Simulation summary

Within HSE06@PBE, a sheet of SnGeS2Se2 (Pm) (2 layers) is found to have a computed smallest direct gap of 0.955 eV.